DFT results

crystal	space group	system	theory	length of lattice vector a [Å]	lattice parameter c [Å]	ρ_calc [g cm⁻³]	average nearest-neighbour interatomic distance [Å]	shortest bond length from Te to its first coordination sphere [Å]	longest Te–X distance (X = first-shell neighbor) [Å]
Ga2SiTe	No. 156	-1% biaxial strain in the (0001) plane	PBE+D3(BJ)	4.108	6.950	4.824	2.481	2.714	2.857